DFT results

the reaction Ru(C2H5)Cp(CO)2* → Ru(cyclo[CCHCHCHCH])(C2H5)(CO)2* + H* on Ru(10-15) precovered with 8.9 NH per nm², 1.69 nm² cell; harmonic transition-state theory on optB88-vdW//rev-vdW-DF2 (remark: the same calculation in rev-vdW-DF2 missed its lab check on clean surfaces' barriers; may be too fast, as any rise to the separated fragments isn't counted); decadic logarithm of the forward rate coefficient in s⁻¹ at 200 °C 3.2; decadic logarithm of the forward rate coefficient in s⁻¹ at 300 °C 5.0; decadic logarithm of the forward rate coefficient in s⁻¹ at 400 °C 6.3; log10 of the unblocked reaction probability per gas-surface encounter at 300 °C (no blocking by the layer) -1.6